Computed values

1. Cd2GeI6 in R-3m: r2SCAN high-frequency dielectric constant ε∞ (r2SCAN) 5.65
2. Cs3TlV2O6F2 in P-3m1: BEEF-vdW density ρ 4.21 g/cc